Formula  System  Theory  Remark  Number of contacts from film Ti to electrode Sr, normalized by interface area [per nm²]  Shortest Ti(film)–Sr(electrode) distance [Å]  Average contact length d_avg from titanium in the film to strontium in the electrode [Å]  Number of contacts from film Ba to electrode Sr, normalized by interface area [per nm²]  Shortest Ba(film)–Sr(electrode) distance [Å]  Average contact length d_avg from barium in the film to strontium in the electrode [Å]
a shorted capacitor of tetragonal (P4mm) BaTiO3 (001) between SrO-ended SrRuO3(001) electrodes  25 cation planes thick, ending in TiO2, cubic perovskite SrRuO3 strained to fit the film, abrupt single-domain model, at the interface that the polarization points away from  r²SCAN+rVV10  not checked against measurements  25.4  3.40  3.40  6.4  3.90  3.90